Simulation summary

NaCaSeCl (space group R3m) by hybrid DFT (HSE06) -> calculated bandgap 3.7 eV
Cu₂SbSn (space group R3m, rhombohedral) by MACE-MPA-0 (machine-learned potential) -> C44 15.55 GPa, Poisson's ratio from the Hill-averaged bulk and shear moduli 0.403, aggregate compressional wave velocity V_P 3.283 km s⁻¹, transverse wave speed c_T in a polycrystalline solid 1.326 km s⁻¹, Debye temperature derived from elastic moduli 162.9 K